Y3Rh2AuIn3 intermetallic (space group P31m), neutral V_{Rh}, simulation box of 27 atoms by r²SCAN => mean outward NN displacement Δr around the defect 0.041 Å, maximum displacement of a host atom from its unrelaxed position 0.083 Å
KBiSTe (space group R3m), neutral V_{Te}, simulation box of 28 atoms by r²SCAN => mean outward NN displacement Δr around the defect -0.229 Å, maximum displacement of a host atom from its unrelaxed position 0.511 Å
In3AlAs2Sb2 (space group Fmm2), neutral In vacancy (site 2 of 2), 32-atom cell by r²SCAN => mean outward NN displacement Δr around the defect -0.312 Å, maximum displacement of a host atom from its unrelaxed position 0.536 Å
Mo15Co intermetallic (space group Pm-3m), neutral V_{Mo} (site 4 of 4), simulation box of 32 atoms by PBEsol => mean outward NN displacement Δr around the defect -0.011 Å, maximum displacement of a host atom from its unrelaxed position 0.069 Å
Ga3AlNP3 (space group P3m1), neutral Al-on-Ga antisite (next to 3 N and 1 P), 32-atom cell by r²SCAN => mean outward NN displacement Δr around the defect -0.073 Å, maximum displacement of a host atom from its unrelaxed position 0.085 Å
SrMg2AuGa intermetallic (space group I4mm), neutral V_{Ga}, simulation box of 25 atoms by r²SCAN => mean outward NN displacement Δr around the defect 0.065 Å, maximum displacement of a host atom from its unrelaxed position 0.116 Å
CrNi14Ga intermetallic (space group P4/mmm), neutral V_{Ni} (site 1 of 5), simulation box of 32 atoms by r²SCAN => mean outward NN displacement Δr around the defect -0.027 Å, maximum displacement of a host atom from its unrelaxed position 0.034 Å
MgMoPd6 intermetallic (space group P4/mmm), neutral Mo_{Pd} (next to 2 Mg, 2 Mo and 8 Pd), simulation box of 32 atoms by r²SCAN => mean outward NN displacement Δr around the defect -0.008 Å, maximum displacement of a host atom from its unrelaxed position 0.118 Å
cesium copper sulfide (CsCu3S2) (space group P-3m1), neutral Cu_{S}, simulation box of 36 atoms by r²SCAN => mean outward NN displacement Δr around the defect 0.155 Å, maximum displacement of a host atom from its unrelaxed position 0.405 Å
lanthanum iridium cobalt silicide (LaIrCoSi2) (space group I-4m2), neutral V_{Si}, simulation box of 25 atoms by r²SCAN => mean outward NN displacement Δr around the defect 0.045 Å, maximum displacement of a host atom from its unrelaxed position 0.143 Å
RbK3Ag2Sb2 (space group Pm), neutral K vacancy (site 3 of 3), 32-atom cell by r²SCAN => mean outward NN displacement Δr around the defect -0.043 Å, maximum displacement of a host atom from its unrelaxed position 0.867 Å
SrAuZnGa2 intermetallic (space group I-4m2), neutral V_{Au}, simulation box of 25 atoms by r²SCAN => mean outward NN displacement Δr around the defect -0.053 Å, maximum displacement of a host atom from its unrelaxed position 0.191 Å
cadmium aluminum tin oxide (CdAl2SnO6) (space group R3), neutral V_{Al} (site 1 of 2), simulation box of 40 atoms by r²SCAN => mean outward NN displacement Δr around the defect 0.207 Å, maximum displacement of a host atom from its unrelaxed position 0.449 Å
silver thallium telluride (AgTl3Te2) (space group P2_1/c), neutral Tl_{Ag}, simulation box of 24 atoms by r²SCAN => mean outward NN displacement Δr around the defect 0.328 Å, maximum displacement of a host atom from its unrelaxed position 0.584 Å
magnesium yttrium scandium carbide (MgY2ScC) (space group P4/mmm), neutral V_{Mg}, simulation box of 40 atoms by r²SCAN => mean outward NN displacement Δr around the defect 0.050 Å, maximum displacement of a host atom from its unrelaxed position 0.119 Å
niobium molybdenum sulfide (Nb4MoS10) (space group R3m), neutral V_{Nb} (site 3 of 4), simulation box of 45 atoms by r²SCAN+D3(BJ) => mean outward NN displacement Δr around the defect -0.105 Å, maximum displacement of a host atom from its unrelaxed position 1.164 Å
Ti2MnFe intermetallic (space group Fm-3m), neutral Fe_{Mn}, simulation box of 32 atoms by r²SCAN => mean outward NN displacement Δr around the defect -0.003 Å, maximum displacement of a host atom from its unrelaxed position 0.003 Å
Al6As5Sb (space group R3), neutral Al vacancy (site 4 of 4), 48-atom cell by r²SCAN => mean outward NN displacement Δr around the defect -0.072 Å, maximum displacement of a host atom from its unrelaxed position 0.175 Å
niobium chromium nitride (NbCrN) (space group P4/nmm), neutral V_{N}, simulation box of 24 atoms by r²SCAN => mean outward NN displacement Δr around the defect -0.014 Å, maximum displacement of a host atom from its unrelaxed position 0.068 Å
ordered GaP0.375As0.625 (space group P2), neutral Ga_{As} (site 2 of 3), simulation box of 32 atoms by r²SCAN => mean outward NN displacement Δr around the defect -0.005 Å, maximum displacement of a host atom from its unrelaxed position 0.089 Å
Zr2V3Pt intermetallic (space group P6_3/mmc), neutral Pt_{Zr}, simulation box of 36 atoms by r²SCAN => mean outward NN displacement Δr around the defect -0.026 Å, maximum displacement of a host atom from its unrelaxed position 0.076 Å
TaSnSSe3 (space group P3m1), neutral Sn_{Ta}, simulation box of 24 atoms by r²SCAN+D3(BJ) => mean outward NN displacement Δr around the defect 0.093 Å, maximum displacement of a host atom from its unrelaxed position 0.131 Å
Sc4SiAsS2 (space group P2/m), neutral As_{S} (site 2 of 2), simulation box of 32 atoms by r²SCAN => mean outward NN displacement Δr around the defect 0.001 Å, maximum displacement of a host atom from its unrelaxed position 0.017 Å
K3ReC4N4O2 (space group P-1), neutral N_{C} (site 1 of 2), simulation box of 28 atoms by HSE06 => mean outward NN displacement Δr around the defect -0.088 Å, maximum displacement of a host atom from its unrelaxed position 0.161 Å